Calculated properties

## orthorhombic BaPbSn2O6 [Pmm2, orthorhombic], K incorporated on the Ba sublattice, on 1 of 4 sublattice sites
vdW-DF2 results
calculated width of the largest electronic gap close to E_F: 0.891 eV
calculated HOMO-LUMO gap: 0.000 eV

## YPb2SbO6 [C2/m]
HSE results
calculated width of the largest electronic gap close to E_F: 3.377 eV
calculated HOMO-LUMO gap: 3.377 eV

## Chevrel-phase Mo6BiSe8, P incorporated on the Se sublattice (4-fold site), on 1 of 16 sublattice sites
GGA-PBEsol results
substitution energy E_sub: 0.63 eV

## Sc3Sb2Te, film with its surfaces parallel to the (010) planes, approximately 12 Å thick, {110} in cubic notation
HSE03 results
mean density of states in a window of roughly ±0.2 eV centred on E_F: 0.534 states/eV per atom